Ti$_2$ScNaO$_6$ (Pmn2$_1$, orthorhombic); HSE06, of the electrons alone, at long wavelengths; refractive index: 2.262; birefringence: 0.073
TlAs (Fm-3m, cubic); r²SCAN; volume: 24.9 Å³ per atom